Simulation summary

Zr replacing Al at the (211) twin in θ CuAl2, most stable site, one solute atom per 0.74 nm²; DFT-r2SCAN; nearest Cu neighbour distance from the Zr solute: 2.70 angstrom; nearest Al neighbour distance from the Zr solute: 2.75 angstrom; Bader charge of solute Zr: 1.28 e; atomic volume of the Zr solute (Voronoi): 16.4 Å³